{"compound": "alpha-arsenic", "system": "at 1 GPa", "method": "r2SCAN+D3(BJ)", "cell parameter a [Å]": 3.752, "cell parameter along the c axis [Å]": 10.36, "theoretical density [g/cm³]": 5.912, "mean nearest-neighbour (NN) spacing [Å]": 2.510, "shortest As–neighbor distance in the first coordination shell [Å]": 2.510, "longest center-to-vertex distance in the As coordination polyhedron [Å]": 2.510, "measured": "As (gray, rhombohedral, R-3m) at ambient pressure: density 5720 kg/m³ (293 K); As (α (metallic, rhombohedral), R-3m) at ambient pressure: a = 3.76, c = 10.548 Å (299 K)"}
{"compound": "Al5PSb4", "space_group": "I-4", "system": "at 3 GPa", "method": "r2SCANh", "calculated VBM–CBM gap [eV]": 1.84}